DFT (PBEsol) predicts that LuZrTaV [Pmm2] has a V/N of 19.5 Å^3/atom.